[r2SCAN0] stannite CCdTS, Pb_Sn, on 1 of 4 sublattice sites (remark: doubtful): theoretical largest spacing between adjacent energy levels near the Fermi level = 1.268 eV; vs expt.: undoped Cu2CdSnS4 (I-42m): band gap 1.37 eV
[DFT (PBEsol)] tetragonal La2TiIr4Ge3 (P-4m2), neutral H_i, 30-atom supercell: N(E) within ~0.4 eV of EF = 0.657 states/eV per atom